Simulation summary

Formula  Space group  System  Method  Remark  Result
C6H6N2O5  P21/c  -  rVV10  doubtful  electron effective mass m* 7.85 m_0
Cd5S3SeTe  R3m  at 4 GPa  SOGGA11  -  DOS within ~0.2 eV of E_F 0.100 states/eV per atom
InAl2As3  Imm2  uniaxially strained by -1% along [001]  DFT-PBEsol  -  cell volume per atom 24 Å³ per atom
PtCu3Al6  P3m1  +1.2% (0001) biaxial strain  revTPSS  -  DOS within ~0.2 eV of E_F 0.286 states/eV per atom
Ti3Cr2C2N3  I4mm  P = 4 GPa  vdW-DF2  -  net magnetization 0.5 μB per atom
NiPtO3  R-3  -  DFT-r2SCAN  -  net magnetization 0.0 μB per atom
ordered Rb0.8K0.2H  R-3m  -  DFT-r2SCAN  -  formation energy from the elements -0.3 eV/atom
Sc4In2GaN7  I4mm  uniaxially strained by +0.8% along [001]  DFT-r2SCAN  -  energy difference ΔE with respect to the unstrained lattice 0.549 meV/atom; axial stress under uniaxial loading (tensile positive) 2.056 GPa